First-principles data

Q: What does RPBE at r2SCAN's lattice give for the C-H pair (C_{O}–H_{i}) in HfO2 (hafnium oxide) (No. 29) (charge -1, at a 4-fold site of O, C1 symmetry, local vibrational mode: the highest of 3, mainly a stretch of C-H)?
A: The wave number within the harmonic approximation is 2903 cm-1.

Task: estimate the GGA-PBEsol result for InTaS2 (indium tantalum sulfide) (No. 187) (r2SCAN structure).
Answer: ballistic conductance per unit area across the (0001) plane 0.220 ×10¹⁵ S/m², ballistic conductance per unit area across the (10-10) plane 0.360 ×10¹⁵ S/m², ballistic conductance per unit area across the (11-20) plane 0.357 ×10¹⁵ S/m² and ballistic conductance per unit area across the (10-11) plane 0.364 ×10¹⁵ S/m²

Q: What does PBE0-D3(BJ)//ωB97X-D3(BJ) give for the gas-phase ionizing electron–ZrCl3(OCH2CF3) collision yielding Cl + ZrCl2(OCH2CF3)⁺ + 2e with the ion in a rearranged structure (remark: not checked against measurements)?
A: The thermochemical onset at 0 K is 11.80 eV.

Task: estimate the DLPNO-CCSD(T)/CBS//B3LYP-D4 plus ωB97M-V/SMD solvation result for the aqueous cleavage of the Si-O bond of Si(OH)3-OB(OH)2 (a cluster model of borosilicate glass) by HF (3 further explicit waters, etchant at 1 mol/L, associative path) (remark: this method missed its lab check).
Answer: Gibbs free energy of the reactant complex relative to the separated reactants at 25 °C 15.8 kJ/mol, Gibbs free energy change at 25 °C from the separated reactants to transition state 1 (Si-F bond-forming step) 74.4 kJ/mol, free energy of intermediate 1 (adduct) at 25 °C with respect to the separated reactants 35.8 kJ/mol, Gibbs free energy of the second intermediate (adduct) relative to the separated reactants at 25 °C 33.5 kJ/mol and ΔG(separated reactants → product complex) at 25 °C -5.0 kJ/mol

Task: estimate the RPBE on r2SCAN geometries result for Al migration by the vacancy mechanism in TaN (P-6m2) (on Ta's site, paired with a vacancy of Ta, rich limits set by the pure elements or spontaneous vacancies, ignoring other compounds) (remark: the same calculation in r2SCAN missed its lab check; a structure wasn't relaxed in its final electronic state; diffusion in real samples may be far faster).
Answer: Q with thermal equilibrium vacancies (Ta-rich limit) 5.68 eV and Q with thermal equilibrium vacancies (N-rich limit) 3.79 eV

Task: estimate the HSE result for Be-Ti co-doped wurtzite GaN with 4.17% Be and 4.17% Ti on the cation sites (stress-free, one quasi-random Ga44Be2Ti2N48 cell) (remark: this method missed its lab check).
Answer: theoretical band gap (counting any defect levels) 3.39 eV

Task: estimate the RPBE result for the bcc W(110) / C11b WSi2(110) junction (listed from the bottom up, matched at 10:4 surface cells, strained by up to 0.5%, each crystal's close-packed rows turned from the last one's by 5°) (remark: the same calculation in r2SCAN missed its lab check; an idealized interface).
Answer: work of adhesion of WSi2 on W 4.14 J/m^2

Q: What does r2SCAN+rVV10 give for an N atom (in C6H18HfN3; bonded to 2 C and Hf, and to Ti of the surface; one of 2 alike) of the adsorbed product of the step Hf(NMe2)4 → Hf(NMe2)3* + NMe2* on pristine (101) facet of anatase TiO2 (coverage 0.86 per nm²) (remark: the product may have lower forms)?
A: The bonded N–C distance is 1.46 Å, the bonded N–Hf distance is 2.25 Å, the length of the N-Ti bond to the substrate is 2.13 Å and the vertical distance above the highest heavy atom of the adsorbate-free surface is 1.4 Å.

Q: What does r2SCAN+rVV10 give for polar orthorhombic (Pca21) ZrO2 with Lu on 3.12% of the cation sites and Ta on 3.12% of the cation sites (stress-free, one quasi-random Zr30LuTaO64 cell, uniform polarization reversal through the tetragonal structure) (remark: this method missed its lab check; real films switch at far lower fields)?
A: The forward intrinsic coercive field (maximum-slope estimate from the switching path) is 10.8 MV/cm and the backward intrinsic coercive field (maximum-slope estimate from the switching path) is 10.9 MV/cm.

Q: What does RPBE//r2SCAN+rVV10 give for the etch step (*Si)2SiF2 + HF(g) → (*Si)SiF3 + *SiH (HF breaking the Si-Si back bond; once the site has reacted with 1 F2) on Si(111):F with one F per top Si (1.15 nm² cell) (remark: not checked against measurements; an adsorbed atom starts beneath the surface)?
A: The adsorption energy E_ads prior to reaction, with negative values for exothermic adsorption is 0.10 eV and the lowest reaction energy found among the sites, separated reactants to product is -0.74 eV.

Q: What does ωB97M-V//ωB97X-D3(BJ) give for gaseous SnCpMe3 (name: (cyclopentadienyl)trimethyltin) (remark: not checked against measurements)?
A: The IP_vert is 7.94 eV, the adiabatic ionization energy is 7.44 eV, the adiabatic electron affinity (rearranged anion) is 0.03 eV and the E(neutral) − E(anion) at the rearranged anion geometry is 1.97 eV.

Q: What does B2GP-PLYP-D3(BJ)//ωB97X-D3(BJ) give for the gas-phase dissociative ionization e⁻ + TiOI → TiI + O⁺ + 2 e⁻ (remark: not checked against measurements)?
A: The thermochemical onset at 0 K is 20.91 eV.